With r²SCAN+rVV10, we obtain for the reaction MoO2Cl2 → MoO2Cl* + Cl* (dissociative adsorption) on bare amorphous InGaZnO4 (1.16 nm² cell) (remark: one patch of a glass that a learned potential made) a change in the cell's outward dipole (with the products adsorbed, from the surface before the step) of -0.51 e Å.
With DFT-HSE06, we obtain for a vacancy on the carbon sublattice paired with boron substituting for carbon in 3C-SiC (space group F-43m, cubic) (most stable geometry for each charge state) (remark: not checked against measurements) a (+1/0) charge transition level above the VBM at -1.5% hydrostatic volume change of 1.991 eV, a (+1/0) charge transition level above the VBM at +1.5% hydrostatic volume change of 2.028 eV, an ε(+1/0) − E_VBM at -2% (001) biaxial strain, lowest-energy orientation of 1.621 eV, an ε(+1/0) − E_VBM at +2% (001) biaxial strain, lowest-energy orientation of 1.786 eV, a CTL (+1/0) from the valence band edge at -1% strain, [110] uniaxial loading, most favourable orientation of 1.864 eV and a CTL (+1/0) from the valence band edge at +1% strain, [110] uniaxial loading, most favourable orientation of 1.946 eV.
With r²SCAN+rVV10, we obtain for the reaction O-[C8H11O2Si]* + HfCl4 → O-HfCl3* + [C8H11O2Si]Cl at a full inhibitor layer of trimethoxy(phenyl)silane (bound by SiPh(OMe)3 + H* → SiC8H11O2* + CH4O; 2.1 per nm²) on a-SiO2 with an OH site density of 4.1 sites/nm² (lateral cell area: 1.45 nm²) (remark: not checked against measurements; one patch of a glass that a learned potential made; the slab has a lower form) a transition-state energy relative to the separated reactants of 1.07 eV, an Ea from the adsorbed state of 2.53 eV, a reaction energy before product desorption, relative to the separated reactants of 0.18 eV and an overall energy change of reaction from isolated reactants to isolated products of 0.80 eV.
With r²SCAN+rVV10, we obtain for the band of the wag of NH2 bonded to Al and Hf (mixed with the twist of NH2 bonded to Al and Hf; one mode per cell) at the reacting site after the step N-H* + Hf(NMe2)4 → N-Hf(NMe2)3* + HNMe2 on AlN(10-10) slab with a single H adsorbed on every top-layer N and a single NH2 on every top-layer Al (lateral cell size 0.9 nm²) (remark: not checked against measurements; noisy force constants; the product may have lower forms) an integrated IR absorption intensity per cell, polarised along the surface normal of 60 km/mol.